Relaxed structures from a DFT study of these cases:
- bulk polar (Pca21) ZrO2; stress-free
- bulk rock-salt TiN; stress-free
- bulk bcc Mo; stress-free
- a shorted capacitor of polar (Pca21) ZrO2 (001) on Ti-ended TiN(111) and under Mo(110); 8 cation planes thick, rock-salt TiN and bcc Mo strained to fit the film, abrupt single-domain model

They can include metastable forms, forms that only their symmetry keeps from distorting, and reference structures, such as a clean host or a free molecule. Many lattices were held, and may come from another functional. Learned potentials proposed many of the starting structures, and made any amorphous part.

A periodic stack of film and electrode (55 Mo, 30 N, 96 O, 40 Ti and 48 Zr atoms), relaxed in r2SCAN+rVV10 with its third lattice vector free:
269
Lattice="5.2694 0 0 0 15.1772 0 -2.2232 -4.0364 41.0964" pbc="T T T"
Zr 2.597 2.473 0.016
Zr 5.229 5.056 0.036
Zr 5.196 10.086 -0.001
Zr 2.514 12.659 0.018
O 0.872 1.572 0.711
O 3.492 5.968 0.72
O 3.507 11.031 0.717
O 0.842 6.666 0.823
O 0.878 11.633 0.789
O 3.467 0.889 0.864
O 4.148 3.546 1.083
O 1.507 4.002 1.08
O 4.084 8.6 1.087
O 4.083 13.661 1.103
O 1.415 14.124 1.103
O 1.482 9.033 1.19
Zr 2.815 -0.134 2.526
Zr 0.195 2.556 2.485
Zr 2.831 4.99 2.487
Zr 0.194 7.694 2.526
Zr 2.832 10.035 2.491
Zr 0.188 12.711 2.492
O 4.595 0.9 3.249
O 1.957 1.578 3.213
O 4.605 5.962 3.19
O 1.965 6.656 3.234
O 4.612 11.016 3.212
O 1.977 11.727 3.214
O 3.872 3.587 3.692
O 1.236 3.958 3.692
O 3.878 8.652 3.721
O 3.886 13.687 3.734
O 1.236 14.078 3.731
O 1.256 9.046 3.755
Zr 2.508 2.597 5.025
Zr -0.128 4.963 5.02
Zr -0.133 -0.102 5.058
Zr 2.498 7.662 5.055
Zr -0.137 10.023 5.055
Zr 2.497 12.706 5.054
O 3.362 0.889 5.732
O 0.738 1.606 5.731
O 3.363 5.939 5.704
O 0.72 6.675 5.712
O 3.352 10.997 5.722
O 0.718 11.735 5.723
O 4.08 3.576 6.263
O 1.445 3.979 6.265
O 4.067 8.633 6.287
O 1.43 9.041 6.298
O 4.069 13.694 6.292
O 1.436 14.097 6.289
Zr 2.826 -0.103 7.584
Zr 0.198 2.607 7.571
Zr 2.835 4.961 7.569
Zr 0.196 7.659 7.586
Zr 2.827 10.01 7.591
Zr 0.191 12.715 7.588
O 4.62 5.926 8.224
O 1.986 6.686 8.222
O 4.615 10.989 8.234
O 1.982 11.745 8.233
O 4.606 0.889 8.257
O 1.967 1.609 8.269
O 3.899 3.573 8.821
O 1.263 3.98 8.821
O 3.9 8.629 8.835
O 1.265 9.042 8.837
O 3.893 13.699 8.836
O 1.261 14.099 8.832
Zr -0.132 -0.102 10.112
Zr 2.506 2.611 10.117
Zr -0.138 4.961 10.114
Zr 2.49 7.662 10.123
Zr -0.144 10.01 10.123
Zr 2.493 12.711 10.118
O 3.326 5.911 10.727
O 0.692 6.703 10.732
O 3.327 10.977 10.744
O 0.688 11.763 10.737
O 3.371 0.894 10.811
O 0.736 1.601 10.822
O 1.426 -1.074 11.375
O 4.067 3.568 11.376
O 1.433 3.981 11.361
O 4.045 8.626 11.376
O 1.409 9.053 11.375
O 4.065 13.704 11.375
Zr 2.826 -0.113 12.645
Zr 2.832 4.979 12.645
Zr 0.19 12.713 12.646
Zr 0.21 2.611 12.657
Zr 0.197 7.668 12.659
Zr 2.828 10.003 12.657
O -0.609 5.883 13.198
O 2.019 6.739 13.208
O -0.637 10.965 13.227
O 2.002 11.786 13.216
O -0.689 0.919 13.428
O 1.99 1.605 13.359
O 1.268 -1.059 13.93
O 3.936 3.574 13.929
O 1.291 3.981 13.888
O 3.911 8.612 13.918
O 1.277 9.075 13.918
O 3.896 13.705 13.918
Zr -0.143 4.99 15.148
Zr -0.16 -0.15 15.202
Zr 2.568 2.599 15.178
Zr 2.449 7.705 15.193
Zr -0.183 10.022 15.183
Zr 2.449 12.66 15.159
O 3.291 5.906 15.628
O 0.645 6.759 15.61
O 3.246 10.91 15.662
O 0.629 11.789 15.707
O 0.888 1.509 15.889
O 3.583 1.038 16.153
O 3.952 -1.493 16.444
O 1.432 3.958 16.361
O 1.364 -1.129 16.531
O 4.048 3.626 16.549
O 3.971 8.607 16.491
O 1.282 9.117 16.491
Zr 0.292 2.609 17.581
Zr 2.802 5.098 17.627
Zr 2.781 -0.208 17.725
Zr 0.163 7.676 17.682
Zr 2.814 9.881 17.748
Zr 0.1 12.765 17.741
O 2.097 6.978 17.933
O -0.558 5.819 18.036
O 4.215 11.205 18.148
O 1.872 1.45 18.47
O 1.55 11.415 18.502
O 1.281 4.01 18.818
Mo 0.814 0.298 20.116
Mo 2.136 7.339 20.071
Mo 3.798 -1.042 20.226
Mo 3.162 1.759 20.232
Mo -0.413 5.891 20.151
Mo 1.531 10.006 20.233
Mo 1.418 12.779 20.204
Mo -0.8 8.624 20.273
Mo 4.124 11.391 20.256
Mo 0.133 3.111 20.421
Mo 2.569 4.509 20.427
Mo 2.179 -0.323 22.34
Mo 0.72 7.925 22.347
Mo -0.185 -1.714 22.357
Mo -0.681 1.026 22.367
Mo 1.692 2.388 22.409
Mo -1.208 3.815 22.437
Mo 1.166 5.235 22.401
Mo 3.57 6.586 22.374
Mo 3.092 9.315 22.362
Mo 0.256 10.72 22.355
Mo 2.663 12.081 22.352
Mo 3.612 -1.028 24.533
Mo 0.724 0.347 24.541
Mo -0.697 8.634 24.545
Mo 1.696 9.997 24.535
Mo -1.176 11.377 24.541
Mo 1.221 12.766 24.528
Mo 3.112 1.729 24.562
Mo 0.229 3.117 24.576
Mo 2.608 4.511 24.593
Mo -0.256 5.893 24.581
Mo 2.167 7.263 24.558
Mo -0.236 -1.722 26.675
Mo 2.144 -0.349 26.701
Mo -0.744 1.04 26.722
Mo 1.645 2.429 26.742
Mo 3.155 9.311 26.727
Mo 0.284 10.693 26.699
Mo 2.66 12.072 26.678
Mo -1.218 3.817 26.757
Mo 1.2 5.198 26.763
Mo 3.612 6.572 26.761
Mo 0.751 7.941 26.753
Mo 1.211 -2.434 28.844
Mo 0.597 0.358 28.849
Mo -1.097 11.373 28.824
Mo 3.518 -1.039 28.851
Mo 2.98 1.744 28.862
Mo 0.133 3.123 28.887
Mo 2.581 4.498 28.915
Mo -0.222 5.881 28.925
Mo 2.246 7.266 28.921
Mo -0.574 8.646 28.898
Mo 1.825 10.01 28.859
Ti -1.643 -2.57 31.178
Ti 1.073 -1.015 31.174
Ti -1.504 0.524 31.172
Ti 1.154 2.05 31.166
Ti -1.503 3.558 31.176
Ti 1.086 5.051 31.185
Ti -1.607 6.539 31.19
Ti 0.977 8.031 31.187
Ti 3.578 9.532 31.186
Ti 0.946 11.055 31.183
N 1.895 -2.595 32.317
N -0.686 -1.065 32.304
N 1.983 0.47 32.308
N -0.648 1.995 32.324
N 1.967 3.516 32.349
N -0.77 11.063 32.332
N -0.7 5.032 32.365
N 1.903 6.538 32.376
N -0.76 8.04 32.373
N 1.859 9.55 32.357
Ti 0.163 -2.591 33.497
Ti 2.831 -1.066 33.491
Ti 0.213 0.461 33.504
Ti 2.837 1.982 33.509
Ti 0.178 3.506 33.531
Ti 2.795 5.02 33.549
Ti 0.148 6.537 33.542
Ti 2.766 8.05 33.54
Ti 0.122 9.559 33.532
Ti 2.772 11.073 33.514
N -1.593 -2.595 34.734
N 1.058 -1.071 34.717
N -1.567 0.456 34.713
N 1.066 1.984 34.731
N -1.58 3.508 34.747
N 1.041 5.028 34.764
N -1.599 6.541 34.778
N 1.031 8.058 34.779
N -1.608 9.567 34.778
N 1.026 11.074 34.764
Ti 1.934 -2.581 35.963
Ti -0.711 -1.067 35.952
Ti 1.941 0.455 35.953
Ti -0.709 1.998 35.957
Ti 1.925 3.494 35.977
Ti -0.7 5.013 35.995
Ti 1.911 6.535 36.029
Ti -0.723 8.054 36.032
Ti 1.925 9.581 36.02
Ti -0.711 11.081 36.021
N 2.831 -1.067 37.109
N 0.194 0.451 37.106
N 2.785 1.967 37.146
N 0.171 -2.577 37.183
N 0.136 3.494 37.178
N 2.774 5.006 37.196
N 0.187 6.555 37.216
N 0.159 9.584 37.224
N 2.795 11.091 37.201
N 2.825 8.037 37.254
Ti 1.11 -1.059 38.211
Ti -1.547 0.441 38.194
Ti -1.644 -2.534 38.292
Ti 1.004 1.978 38.258
Ti -1.668 3.471 38.306
Ti 0.966 4.994 38.309
Ti -1.548 6.46 38.281
Ti 1.072 8.096 38.276
Ti -1.575 9.579 38.343
Ti 1.076 11.109 38.349
O -0.667 -0.993 39.421
O 1.981 0.458 39.425
O -0.767 1.958 39.519
O 1.789 3.455 39.526
O 1.881 -2.474 39.57
O -0.806 4.89 39.616
Zr 0.276 3.567 41.059
Zr 2.908 11.102 41.068

A periodic stack of film and electrode (55 Mo, 30 N, 96 O, 40 Ti and 48 Zr atoms), relaxed in r2SCAN+rVV10 with its third lattice vector free:
269
Lattice="5.2694 0 0 0 15.1772 0 -1.4381 -7.2691 41.0342" pbc="T T T"
O 0.854 1.522 0.561
O 3.413 6.02 0.634
O 3.403 11.07 0.66
O 0.78 11.627 0.731
O 3.552 1.002 0.841
O 0.86 6.557 0.829
O 1.441 3.919 1.01
O 4.001 8.601 1.109
O 1.373 9.063 1.123
O 4.005 13.658 1.138
O 4.063 3.617 1.156
O 1.379 14.126 1.15
Zr 0.12 2.472 2.313
Zr 2.776 -0.152 2.437
Zr 2.696 4.987 2.367
Zr 0.111 7.67 2.426
Zr 2.747 10.05 2.379
Zr 0.124 12.696 2.402
O 1.871 1.521 3.175
O 4.459 6.012 3.183
O 4.51 11.046 3.21
O 1.879 11.674 3.234
O 4.51 0.934 3.283
O 1.83 6.58 3.286
O 1.082 3.887 3.598
O 3.713 3.65 3.67
O 3.772 8.68 3.685
O 1.152 8.998 3.694
O 3.809 13.706 3.715
O 1.167 14.046 3.712
Zr 2.443 2.572 4.911
Zr 5.068 4.95 4.896
Zr 5.086 -0.12 4.99
Zr 2.44 7.647 4.968
Zr 5.069 10.017 4.958
Zr 2.439 12.696 4.978
O 3.325 0.922 5.758
O 0.706 1.542 5.759
O 3.343 5.994 5.759
O 0.687 6.604 5.759
O 3.325 11.037 5.764
O 0.687 11.673 5.763
O 4.052 3.598 6.216
O 1.415 3.939 6.193
O 4.034 8.659 6.248
O 1.396 8.999 6.247
O 4.03 13.709 6.261
O 1.399 14.051 6.264
Zr 2.755 -0.098 7.508
Zr 0.129 2.587 7.48
Zr 2.762 4.949 7.475
Zr 0.117 7.628 7.495
Zr 2.751 10.006 7.51
Zr 0.117 12.696 7.519
O 4.514 0.926 8.295
O 1.873 1.558 8.305
O 4.5 5.98 8.309
O 1.872 6.605 8.299
O 4.502 11.034 8.309
O 1.871 11.672 8.304
O 3.796 -1.458 8.796
O 1.162 -1.123 8.803
O 3.804 3.596 8.78
O 1.169 3.941 8.774
O 3.792 8.653 8.8
O 1.157 8.988 8.792
Zr -0.187 -0.098 10.048
Zr 2.455 2.591 10.042
Zr -0.182 4.947 10.042
Zr 2.441 7.629 10.047
Zr -0.194 9.999 10.053
Zr 2.445 12.703 10.053
O 3.329 0.928 10.844
O 0.685 11.667 10.846
O 0.705 1.556 10.853
O 3.337 5.979 10.856
O 0.694 6.604 10.856
O 3.323 11.038 10.856
O 4.036 -1.457 11.325
O 1.402 -1.125 11.348
O 4.053 3.6 11.344
O 1.419 3.935 11.343
O 1.397 8.988 11.334
O 4.035 8.652 11.355
Zr 2.765 -0.097 12.597
Zr 0.147 2.577 12.597
Zr 2.78 4.96 12.601
Zr 0.128 7.627 12.61
Zr 2.746 9.995 12.589
Zr 0.112 12.705 12.583
O 4.531 0.896 13.372
O 1.873 1.55 13.446
O 4.508 5.978 13.447
O 1.895 6.638 13.39
O 4.463 11.058 13.433
O 1.836 11.655 13.405
O 3.821 -1.495 13.865
O 1.191 -1.11 13.894
O 3.841 3.556 13.902
O 1.207 3.976 13.902
O 3.818 8.636 13.91
O 1.177 9.029 13.89
Zr 2.342 -2.481 15.15
Zr -0.25 -0.157 15.144
Zr 2.37 2.666 15.195
Zr -0.265 4.861 15.198
Zr 2.371 7.699 15.167
Zr -0.315 10.011 15.173
O 3.699 1.246 15.999
O 1.054 6.287 16.018
O 0.998 11.331 16.131
O 1.1 1.218 16.154
O 3.725 6.31 16.152
O 3.631 11.389 16.182
O 3.657 -1.275 16.314
O 1.091 -1.338 16.445
O 1.003 8.814 16.356
O 1.062 3.748 16.468
O 3.697 3.779 16.468
O 3.702 8.874 16.469
Zr -0.345 -2.522 17.514
Zr 2.463 0.041 17.496
Zr -0.213 2.219 17.49
Zr 2.423 5.296 17.496
Zr -0.188 7.469 17.506
Zr 2.252 10.107 17.516
O 1.111 -3.303 18.826
O 3.441 1.605 18.786
O 0.806 5.885 18.795
O 3.739 10.699 18.865
O 0.845 3.081 19.028
O 3.474 4.411 19.03
Ti 4.447 -0.083 19.931
Ti 1.793 7.543 19.964
Ti 1.86 -1.62 20.092
Ti 1.793 1.472 20.082
Ti 4.425 6.009 20.095
Ti 4.488 9.09 20.119
Ti -0.699 -3.143 20.191
Ti 4.349 3.024 20.207
Ti 1.709 4.461 20.212
Ti 1.931 10.596 20.207
N 2.778 -3.068 21.249
N 0.114 -1.571 21.196
N 2.723 -0.07 21.187
N 0.03 1.441 21.191
N 2.667 6.035 21.216
N 0.079 7.535 21.219
N 2.744 9.024 21.215
N 2.624 2.973 21.303
N -0.008 4.511 21.309
N 0.143 10.526 21.26
Ti 3.63 -1.556 22.371
Ti 0.934 -0.067 22.372
Ti 3.546 1.43 22.408
Ti 0.92 6.043 22.429
Ti 3.574 7.529 22.405
Ti 0.994 9.019 22.402
Ti 1.01 -3.102 22.458
Ti 0.913 2.966 22.463
Ti 3.552 4.513 22.458
Ti 3.65 10.561 22.469
N 1.859 -1.573 23.637
N -0.806 -0.064 23.632
N 1.794 1.442 23.648
N -0.761 -3.09 23.656
N 4.409 2.963 23.666
N 1.781 4.503 23.676
N 4.435 6.025 23.673
N 1.831 7.533 23.656
N -0.769 9.044 23.661
N 1.878 10.557 23.663
Ti 2.769 -3.091 24.898
Ti 0.099 -1.574 24.872
Ti 2.707 -0.063 24.857
Ti 0.045 1.45 24.869
Ti 2.656 2.97 24.883
Ti 0.012 4.492 24.896
Ti 2.664 6.014 24.897
Ti 0.066 7.537 24.894
Ti 2.733 9.055 24.904
Ti 0.135 10.566 24.909
N 3.618 -1.573 26.044
N 0.945 -0.066 26.041
N 3.661 -4.6 26.07
N 1.017 -3.085 26.053
N 3.538 1.441 26.053
N 0.877 2.958 26.074
N 3.511 4.481 26.091
N 0.911 6.009 26.094
N 3.601 7.54 26.09
N 1.008 9.059 26.086
Ti 1.945 -4.58 27.241
Ti -0.716 -3.067 27.237
Ti 1.859 -1.572 27.224
Ti -0.836 -0.087 27.224
Ti 1.743 1.408 27.226
Ti -0.919 2.907 27.232
Ti 1.728 4.43 27.228
Ti -0.856 5.959 27.222
Ti 1.856 7.503 27.222
Ti -0.711 9.061 27.226
Mo 0.874 -3.646 29.526
Mo 3.305 -2.272 29.498
Mo 0.499 -0.89 29.49
Mo 2.967 0.49 29.489
Mo 0.154 1.873 29.511
Mo 2.586 3.241 29.537
Mo -0.292 4.62 29.543
Mo 2.062 6.012 29.544
Mo 3.76 -5.009 29.567
Mo -0.876 7.417 29.555
Mo 1.433 8.802 29.579
Mo -0.902 -0.193 31.645
Mo 2.41 -4.314 31.692
Mo -0.465 -2.938 31.681
Mo 1.949 -1.566 31.652
Mo 1.515 1.175 31.66
Mo 3.922 2.552 31.655
Mo 1.051 3.942 31.675
Mo 3.437 5.331 31.692
Mo 0.541 6.714 31.711
Mo 2.913 8.092 31.715
Mo 0.023 9.481 31.708
Mo 0.995 -3.631 33.85
Mo 3.404 -2.249 33.842
Mo 2.932 0.497 33.844
Mo 0.075 1.868 33.834
Mo 2.477 3.245 33.844
Mo -0.41 4.615 33.839
Mo 1.979 6.016 33.839
Mo 3.859 -5.019 33.871
Mo 0.526 -0.874 33.853
Mo -0.903 7.407 33.85
Mo 1.471 8.792 33.874
Mo -0.453 -2.979 36.01
Mo 1.944 -1.593 36.037
Mo 1.49 1.205 36.043
Mo 1.01 3.926 35.993
Mo 3.439 5.32 35.996
Mo 0.546 6.69 35.999
Mo 0.042 -5.689 36.062
Mo 2.441 -4.367 36.075
Mo -0.898 -0.155 36.056
Mo 3.876 2.553 36.07
Mo 2.909 8.097 36.051
Mo 1.946 5.91 38.033
Mo -0.796 7.412 38.018
Mo 3.452 -2.26 38.105
Mo 0.639 -0.913 38.055
Mo 2.406 3.346 38.119
Mo 0.933 -3.748 38.206
Mo 0.057 2.024 38.227
Mo -0.508 4.616 38.238
Mo 1.547 -6.507 38.293
Mo 3.705 -5.156 38.316
Mo 2.897 0.394 38.281
O -0.123 -2.278 39.455
O 2.657 -3.582 39.594
O 1.915 1.923 39.615
O -0.841 1.04 39.829
O -0.759 6.171 39.753
O 1.815 7.097 39.8
Zr 3.615 7.766 40.838
Zr 0.991 0.392 40.895
Zr 3.633 2.755 40.913
Zr 0.969 5.463 40.908
Zr 1.171 -4.768 40.951
Zr 3.678 -2.258 41.012
